{"formula": "Ba2SrS3", "case": "(100) film, about 11 Å thick ({110} on the underlying cubic axes), with Ca for the outermost Ba", "xc": "r²SCAN", "CBM depth below vacuum [eV]": 2.48}
{"formula": "tetragonal ordered Ge₀.₂Si₀.₈", "sg": "I4̄m2", "case": "neutral Si-site vacancy (site 2 of 5), 50-atom simulation cell", "xc": "HSE06", "net magnetic moment of the simulation cell (spin only) [Bohr magnetons]": 2, "largest local spin magnetic moment μ_spin [Bohr magnetons]": 0.120}
{"formula": "rhombohedral Sr₃Ni₃Ga₄", "sg": "R3m", "case": "(112̄0)-oriented surface, 10.3-Å-thick slab", "xc": "r²SCAN", "WF [eV]": 2.99}
{"formula": "orthorhombic Ba₂Sb₂O₇", "sg": "Cmcm", "xc": "PBEsol", "mean density of states in a window of roughly ±0.4 eV centred on EF [states/eV per atom]": 0.304}
{"formula": "hexagonal KZnP", "sg": "P6₃/mmc", "xc": "HSE06", "computed E_gap [eV]": 1.64}
{"formula": "BeSe", "sg": "P4/nmm", "case": "neutral Be vacancy, 64-atom cell", "xc": "TASK", "remark": "doubtful: the moment doesn't fit the electron count, so bands are partly filled on this k-mesh", "net magnetic moment of the simulation cell (spin only) [Bohr magnetons]": 1.336, "largest local spin magnetic moment μ_spin [Bohr magnetons]": 0.187}
{"formula": "orthorhombic UFe₂CSi", "sg": "Cmcm", "xc": "LDA", "magnetization M [μB per atom]": 0.10}
{"formula": "Rb2P2MnS6", "sg": "P21/c", "case": "(010) surface, 18.3 Å film", "xc": "r²SCAN", "CBM depth below vacuum [eV]": 2.38}